scalar-relativistic LDA predicts that an isolated pair of neutral Rh and Au atoms (lowest electronic state found, relative to the separate atoms) (remark: not checked against measurements) has an interatomic potential energy U(r) at r = 0.4 Å of 7962.8 eV, an interatomic potential energy U(r) at r = 0.45 Å of 5530.3 eV, an interatomic potential energy U(r) at r = 0.5 Å of 3945.3 eV, an interatomic potential energy U(r) at r = 0.6 Å of 2159.9 eV, an interatomic potential energy U(r) at r = 0.7 Å of 1241.6 eV and an interatomic potential energy U(r) at r = 0.8 Å of 724.1 eV.
r2SCAN meta-GGA gives an O vacancy filled by one H in amorphous In-Ga-Zn oxide, In:Ga:Zn atomic ratio 1:1:4 (charge state -1, H bonded to two Zn atoms (1.59 and 1.90 Å), closest O 2.57 Å away from H) (remark: a learned potential made the glass; this method's wavenumbers just missed their lab check) a maximum harmonic vibrational wavenumber of H of 1608 cm^-1 and a QTAIM charge of H of -0.43 e.
r²SCAN-D4//ωB97X-D3(BJ) predicts that the electron-induced loss of a singly charged iodine cation from gas-phase SiHCl2I leaving neutral SiHCl2 and 2 free electrons (remark: not checked against measurements) has a thermochemical threshold at 0 K of 13.41 eV.
PBE0-D3(BJ) gives gaseous SbMe2F a dipole moment μ of 2.71 D, an E_HOMO of -7.06 eV, a calculated ε_LUMO − ε_HOMO of 6.08 eV, a zero-point vibrational energy of 194.1 kJ mol⁻¹, a S°_298 of 349 J/(mol K) and a harmonic vibrational frequency of the most intense IR band of 593 cm^-1.
rev-vdW-DF2 gives the band of the O-H stretch of hydrogen-bonded OH bonded to Si (the lower in wavenumber of 2 such; one mode per cell) at the reacting site before the step O-H* + SiMe2(NMe2)2 → O-SiMe(NMe2)2* + CH4 on amorphous SiO2 with a surface OH density of 4.1 nm⁻² (1.5 nm² supercell) (remark: one small patch, and a learned potential made the glass) a mean length of the bonds involved in the stretch of 0.992 Å.
HSE06 on r²SCAN+rVV10 geometries predicts that a freestanding (110)-oriented ZrO2 thin film 8 cation layers thick, cut from the ferroelectric orthorhombic Pca2_1 phase (polar axis [001], replacements of 3 O by 2 N, 1 per side per 37 Å² cell) (remark: not checked against measurements) has a surface energy (mean of both faces, relative to the crystal and free NH3 and H2O at 0 K) of 3.32 J m⁻², an E_form referenced to monoclinic P21/c bulk and free molecular NH3 and H2O at 0 K of 1026.2 meV per cation, a parent-crystal ΔE vs. bulk monoclinic (P21/c) of 62.7 meV per cation, an oxygen-to-nitrogen exchange reaction energy of the bare film with NH3, evolving H2O, per 3 O replaced by 2 N (negative when favoured) of 4.160 eV, an absolute value of the vacuum-level discontinuity across the film of 0.00 eV and an ionisation energy minus that of the adsorbate-free film (taken from the bulk valence band edge, mean of both sides) of -0.20 eV.
r²SCAN+rVV10 gives a freestanding Hf0.5Zr0.5O2 membrane with (011) faces and 8 cation layers, derived from the monoclinic P21/c polymorph (alternately stacked Hf and Zr planes, NH replacing O at a coverage of 1 per 38 Å² cell on each face) (remark: not checked against measurements; sensitive to the arrangement of H) an ECoN in cation layer 1 (numbered from the side with the higher vacuum level) of 5.3, an ECoN in cation layer 2 (numbered from the side with the higher vacuum level) of 6.2, an ECoN in cation layer 3 (numbered from the side with the higher vacuum level) of 6.8, an ECoN in cation layer 4 (numbered from the side with the higher vacuum level) of 6.8, an ECoN in cation layer 5 (numbered from the side with the higher vacuum level) of 6.8 and an ECoN in cation layer 6 (numbered from the side with the higher vacuum level) of 6.8.
r2SCAN meta-GGA gives an O atom (bonded to 4 Zn; 2.95 Å from the defect) at an O vacancy holding one H (charge -1; as H on metal; the missing O was bonded to 4 Zn; nearest metals Zn at 1.4 Å, Zn at 1.6 Å, Zn at 1.8 Å, Zn at 2.2 Å and Zn at 3.6 Å) in gallium zinc oxide (amorphous, 1 Ga per 5 Zn) (remark: such values missed their lab check; a learned potential made the glass; metals trap two of the electrons, and in HSE06 such forms are almost never as stable as charge +1) a nuclear quadrupole coupling constant C_Q of ¹⁷O of -1.82 MHz and a quadrupolar asymmetry of 0.85.
LAK ΔSCF on r²SCAN geometries gives amorphous InGaZnO_x (In/Ga/Zn molar ratio 3/2/1) (non-defective cell, melt-quench realization 2) (remark: such values missed their lab check; a learned potential made the glass) a shift in mean XPS binding energy difference (O 1s − In 3d), referenced to crystalline In2O3 of 0.01 eV, a Δ[E_B(O 1s) − E_B(Ga 2p)] (mean binding energies, relative to crystalline β-Ga2O3) of -0.31 eV and a shift in mean XPS binding energy difference (O 1s − Zn 2p), referenced to crystalline ZnO of -0.36 eV.
RPBE ΔSCF on r²SCAN+rVV10 geometries predicts that an O atom (in ClMoO2; bonded to Mo; accepting an H bond from O; one of 2 alike) of the adsorbed product of the step O-H* + MoO2Cl2 → O-MoO2Cl* + HCl on TiN(111) with a mixed O/OH termination (O:OH = 2:1) filling all sites of the next N layer (coverage 1.08 × 10¹⁴ cm⁻²) (remark: its lab check passed, but had no case like this; an idealized termination; the product may have lower forms) has an O 1s core-electron binding energy (CEBE) from E_F on a scale anchored to one measured line of 530.39 eV.
HSE06 hybrid DFT gives an O vacancy near the interface of HfO2/SiO2 on Si(001) (2.6 Å into the amorphous SiO2 from interface 4, the lower (001) face of Si against SiO2, at a site bonded to 2 Si) (remark: one site in one model; one charge is only metastable; includes a wider rearrangement of the stack; not converged with the cell's size; this method missed its lab check; includes rebonding) a mass-weighted structural difference between the equilibrium geometries in charge states +2 and 0 of 17.0 amu^½ Å.
r2SCAN meta-GGA predicts that cubic YCd3 (Fm-3m) (cell and coordinates from the r²SCAN meta-GGA) has an average Fermi velocity of 9.19 ×10⁵ m/s.
LAK on r²SCAN geometries predicts that an O atom (bonded to 2 In, 1 Ga and 1 Zn; 2.38 Å from the defect) at an O vacancy (charge +2; the missing O was bonded to 2 In and 1 Ga; nearest metals In at 2.1 Å, In at 2.5 Å, Ga at 2.6 Å, Ga at 3.2 Å and Zn at 3.6 Å) in underdense amorphous InGaZnO4 of density 5.53 g/cm³ (remark: such values missed their lab check; a learned potential made the glass; includes a lasting rearrangement of the glass) has a nuclear quadrupole coupling constant C_Q of ¹⁷O of -0.76 MHz.
r²SCAN+rVV10 predicts that polar orthorhombic (Pca21) Hf0.5Zr0.5O2 with Co on 6.25% of the cation sites and compensating vacancies on 3.12% of the O sites (stress-free, one quasi-random Hf15Zr15Co2O62 cell) (remark: not checked against measurements) has a calculated E_gap (counting any defect levels) of 1.66 eV.
optB88-vdW//rev-vdW-DF2 gives O* on Ru(0001) with 5.0 pre-adsorbed O* per nm² (1.59 nm² surface supercell) (remark: the same calculation in rev-vdW-DF2 missed its lab check on clean surfaces) a formation energy relative to H2O(g) and H2(g) of -0.10 eV.
LAK on r²SCAN geometries predicts that an O atom (bonded to 2 In and 2 Zn; 3.58 Å from the defect) at an O vacancy holding two H (charge +2; as one H on metal and a hydroxyl; the missing O was bonded to 2 In, 1 Ga and 1 Zn; nearest metals In at 2.0 Å, In at 2.2 Å, Ga at 2.2 Å, Zn at 2.9 Å and Ga at 3.4 Å) in amorphous InGaZnO_x (In/Ga/Zn molar ratio 3/1/2) (remark: such values missed their lab check; a learned potential made the glass) has a nuclear quadrupole coupling constant C_Q of ¹⁷O of 2.61 MHz.
r²SCAN+rVV10 predicts that a free-standing (110) film of 10 cation layers cut from rock salt (Fm-3m) MgO (at -2% biaxial strain, bare) (remark: not checked against measurements) has a cation layer 1 effective coordination number (layers numbered from the surface, mean of top and bottom) of 4.0, a cation layer 2 effective coordination number (layers numbered from the surface, mean of top and bottom) of 5.9, a cation layer 3 effective coordination number (layers numbered from the surface, mean of top and bottom) of 6.0, a cation layer 4 effective coordination number (layers numbered from the surface, mean of top and bottom) of 6.0 and a cation layer 5 effective coordination number (layers numbered from the surface, mean of top and bottom) of 6.0.
ωB97M(2)//PBE0-D3(BJ) predicts that the gas-phase reaction Y(OtBu)3 + NH3 → Y(NH2)(OtBu)2 + tBuOH (remark: not checked against measurements) has a 298 K reaction enthalpy of 84.2 kJ mol⁻¹.
ωB97M-V//ωB97X-D3(BJ) gives gaseous ZrCl4(AsH3) (name: (arsine)tetrachlorozirconium) a Zr 4d character of the excess-electron orbital in the relaxed anion of 70 %, a Cl 3p character of the excess-electron orbital in the relaxed anion of 16 %, a contribution from outside the free atoms' occupied shells to the extra electron's orbital in the optimised anion of 10 % and a r_rms of the extra electron's orbital in the relaxed anion of 1.7 Å.
RPBE//rev-vdW-DF2 gives the elementary step Ta(NH)F2* → TaNF2* + H* on the N-terminated (10-11) surface of ε-phase TaN a forward activation barrier from the adsorbed reactant of 1.03 eV.
harmonic transition-state theory on RPBE//rev-vdW-DF2 gives the reaction SiIN(C(CH3)(NCH3))(CH3)* → SiN(C(CH3)(NCH3))(CH3)* + I* on Si-terminated CoSi2(111) a decadic logarithm of the forward rate coefficient in s⁻¹ at 200 °C of 5.5, a decadic logarithm of the forward rate coefficient in s⁻¹ at 300 °C of 6.8, a decadic logarithm of the forward rate coefficient in s⁻¹ at 400 °C of 7.7 and a lg(k_rev/s⁻¹) at 300 °C, site-normalised, unit coverages of 0.3.
PBEsol (partly with r²SCAN force constants) + T-matrix and Boltzmann transport gives P on Al's site in alpha-Al2O3 (R-3c) (charge +2, no free-carrier scattering, 1e20 defects/cm³) (remark: the same calculation in r2SCAN missed its lab check on dopants that give free carriers) an average phonon-defect scattering rate at 2 THz due to the mass difference only of 0.0018 ns⁻¹, an average phonon-defect scattering rate at 3 THz due to the mass difference only of 0.010 ns⁻¹, an average phonon-defect scattering rate at 4 THz due to the mass difference only of 0.037 ns⁻¹, an average phonon-defect scattering rate at 6 THz due to the mass difference only of 0.35 ns⁻¹, an average phonon-defect scattering rate at 8 THz due to the mass difference only of 2.0 ns⁻¹ and an average phonon-defect scattering rate at 12 THz due to the mass difference only of 2.6 ns⁻¹.
HSE06 (relaxed in HSE06) predicts that oxygen vacancy in amorphous In–Ga–O (In:Ga = 2:1) (N = 180 atoms, sample 5, E_F − E_CBM = 0, with respect to ½O2) (remark: a learned potential made the glass; not checked against measurements; corrected for the glass's own relaxation) has a lowest defect formation energy over all sites, charge state +2 of 1.31 eV.
r2SCAN meta-GGA predicts that H at an interstitial site in amorphous In-Ga-Zn oxide (In:Ga:Zn = 2:1:1 at. ratio) (average over sites) (remark: a learned potential made the glass; not checked against measurements) has a minimum single-hop proton migration barrier to another O, q = +1 of 0.71 eV.